We ran r2SCAN+rVV10 on La$_{3}$TlO (No. 221) and found that its E$_{form}$ is -1.57 eV/atom. When Sr$_{3}$Ca$_{3}$Ru$_{4}$O$_{14}$ (No. 1) is calculated with DFT (r2SCAN), the E$_{form}$ is -2.24 eV/atom. We ran r2SCAN+rVV10 on α-Sc and found that its E$_{form}$ is 0.00 eV/atom. When ZrPtGa (No. 190) is calculated with DFT (r2SCAN), the E$_{form}$ is -1.08 eV/atom. We ran DFT (r2SCAN) on RhHf$_{7}$O$_{16}$ (No. 1) (remark: the magnetic order is undecided) and found that its net magnetic moment μ is 0.04 μ_B/atom. When a (100) slab of Zr$_{2}$IrZn (No. 11) (slab: large) is calculated with the study of adsorption in BEEF-vdW (on RPBE's structures), the BEEF-vdW ensemble spread of the H* binding energy is 0.09 eV. We ran DFT (r2SCAN) on CaCu$_{2}$In (No. 194) and found that its V/N is 20.8 Å³ per atom. We ran the study of adsorption in HSE06 (starting from r2SCAN's structures) on the (001) surface of Ag2BeSnTe4 (I-42m) and found that its energy of adsorption of CO from the Heyd–Scuseria–Ernzerhof (HSE06) functional is -0.19 eV.